{"formula": "ditungsten trinitride (W₂N₃)", "sg": "Cm, monoclinic", "xc": "the RPA on formation and cohesion (on r2SCAN's orbitals)", "RPA formation energy [eV atom⁻¹]": -0.39, "cohesive energy in the random-phase approximation [eV atom⁻¹]": 6.63}
{"formula": "YZr4N4", "sg": "I4/m", "xc": "the RPA on formation and cohesion (on r2SCAN's orbitals)", "remark": "from hcp Zr", "RPA formation energy [eV atom⁻¹]": -1.65}
{"formula": "MoCoB", "sg": "Pnma, orthorhombic", "xc": "the RPA on formation and cohesion (on r2SCAN's orbitals)", "remark": "from ferromagnetic hcp Co", "RPA formation energy [eV atom⁻¹]": -0.40}
{"formula": "TiW₇", "sg": "P4/mmm, tetragonal", "xc": "the RPA on formation and cohesion (on r2SCAN's orbitals)", "remark": "from hcp Ti", "RPA formation energy [eV atom⁻¹]": -0.04}